Calculated properties

Calculations on PtCoY₂B (No. 123) (+3% biaxial strain in the (110) plane, other dimensions held) with r²SCAN (remark: without LO-TO splitting) yield a highest phonon wavenumber at q = 0 (without LO–TO splitting) of 642 cm-1.

With GGA-PBEsol, we obtain for HgLi₂SiS₂Se₂ (No. 42) a Debye temperature Θ_D from the average sound velocity of 228.0 K.